When Mg on the Co site (12-fold site) in Co4N (tetracobalt nitride) (Pm-3m, no. 221) (12.5% Mg) is calculated with HSE06 (remark: doubtful: the cells may be in different spin or electronic states, so their differences needn't come from the stated change), the net spin moment of the cell is 11.19 μB and the largest spin moment on one atom is 2.095 μB.
We ran r2SCAN+D4 on a neutral H interstitial in CdZn4SSe4 (I-4m2) (30-atom cell) and found that its net spin moment of the cell is 0.969 μB and its largest spin moment on one atom is 0.118 μB.
When a neutral N vacancy (site 2 of 6) in ScGa2Al3N6 (P3m1) (36-atom cell) is calculated with AM05, the net spin moment of the cell is 1.001 μB and the largest spin moment on one atom is 0.171 μB.
We ran r2SCAN+D3(BJ) on Cd on the Zn site in Cu2ZnO4 (I4_1/amd, no. 141) (1 in 4) (remark: not the ground state) and found that its net spin moment of the cell is 16 μB and its largest spin moment on one atom is 1.032 μB.
When Se on the O site (next to 2 Ge) in GdMnGe2O7 (Cmme, no. 67) (1 in 28) is calculated with r²SCAN, the net spin moment of the cell is 44 μB and the largest spin moment on one atom is 6.927 μB.
When Nb on the Cr site in CrIr3 (Pm-3m, no. 221) (1 in 8) is calculated with r²SCAN (remark: doubtful), the net spin moment of the cell is 10.02 μB.
We ran r2SCAN+D3(BJ) on a neutral Zn-on-Sn antisite (site 2 of 2) in Cd3ZnSn2O8 (Pm) (28-atom cell) and found that its net spin moment of the cell is 2 μB and its largest spin moment on one atom is 0.299 μB.
We ran AM05 on Ge on the B site (site 1 of 6) in B8N3P4As (Pmm2, no. 25) (1 in 32) and found that its net spin moment of the cell is 0.926 μB and its largest spin moment on one atom is 0.207 μB.
We ran PBEsol+SOC on vanadium on the Al site in rhombohedral BiAlO3 (25% V) and found that its net spin moment of the cell is 1.978 μB, its largest spin moment on one atom is 1.743 μB and its largest orbital moment on one atom, in size is 0.008 μB.
We ran LDA on a neutral Na vacancy (site 2 of 2) in Na2BiInSe4 (P2/m, no. 10) (32-atom cell) (remark: doubtful) and found that its net spin moment of the cell is 0.485 μB and its largest spin moment on one atom is 0.027 μB.
When N on the O site (2-fold site) in BiO2 (bismuth tetroxide) (Pnna, no. 52) (1 in 32) is calculated with r²SCAN, the net spin moment of the cell is 1 μB and the largest spin moment on one atom is 0.849 μB.
We ran r2SCAN+D3(BJ) on Nb on the Zn site in cubic zinc(II) selenide (1 in 16) and found that its net spin moment of the cell is 2.926 μB and its largest spin moment on one atom is 1.797 μB.
When a neutral Fe vacancy in double perovskite Ca2FeSbO6 (40-atom cell) is calculated with BLYP (remark: not the ground state), the net spin moment of the cell is 12 μB and the largest spin moment on one atom is 3.883 μB.
We ran HSE12s on Nb on the Sn site in VSnPt2Se8 (P2/m, no. 10) (1 in 4) (remark: doubtful: the cells may differ in a second way, such as a distortion that only some of them made, so their differences needn't come from the stated change) and found that its net spin moment of the cell is 7.495 μB and its largest spin moment on one atom is 1.913 μB.
When S on the Br site (site 2 of 5) in CsHf2Br9 (P2/c, no. 13) (1 in 36) is calculated with PBEsol, the net spin moment of the cell is 1 μB and the largest spin moment on one atom is 0.520 μB.
We ran optPBE-vdW on Cl substituting for O (3-fold site) in MgNi4O8 (R-3m) (1 in 16) (remark: not the ground state) and found that its net spin moment of the cell is 5 μB and its largest spin moment on one atom is 1.536 μB.
We ran optB88-vdW on Se on the I site (4-fold site) in BaI2 (barium iodide) (P31m, no. 157) (1 in 18) and found that its net spin moment of the cell is 0.999 μB and its largest spin moment on one atom is 0.385 μB.
We ran SCAN+rVV10 on a neutral Fr vacancy in FrYO2 (P6_3/mmc, no. 194) (32-atom cell) and found that its net spin moment of the cell is 0.941 μB and its largest spin moment on one atom is 0.065 μB.
When Se substituting for Br (5-fold site) in K2NiBr5 (P4/mmm) (1 in 20) is calculated with HSE06 (remark: doubtful: the cells may differ in a second way, such as a distortion that only some of them made, so their differences needn't come from the stated change), the net spin moment of the cell is 3 μB and the largest spin moment on one atom is 1.608 μB.
We ran PBEsol on a neutral P vacancy (site 3 of 3) in ordered InP0.75Sb0.25 (R3m, no. 160) (32-atom cell) (remark: doubtful: the moment doesn't fit the electron count, so bands are partly filled on this k-mesh) and found that its net spin moment of the cell is 0.601 μB and its largest spin moment on one atom is 0.087 μB.
We ran AM05 on the neutral B self-interstitial in GaAlBAs3 (Cm, no. 8) (36-atom cell) (remark: doubtful) and found that its net spin moment of the cell is 0.254 μB and its largest spin moment on one atom is 0.020 μB.
We ran r2SCAN+rVV10 on Sb on the Ta site in NiTa2O6 (nickel tantalate) (P4_2/mnm, no. 136) (1 in 8) and found that its net spin moment of the cell is 8 μB and its largest spin moment on one atom is 1.698 μB.
When a neutral Hf vacancy in MgMnHfSe4 (Imma, no. 74) (28-atom cell) is calculated with HSE06, the net spin moment of the cell is 0.398 μB and the largest spin moment on one atom is 4.166 μB.
We ran r²SCAN on Er substituting for Ca in CaGeO3 perovskite (Pnma) (1 in 8) (remark: doubtful) and found that its net spin moment of the cell is 2.841 μB and its largest spin moment on one atom is 2.830 μB.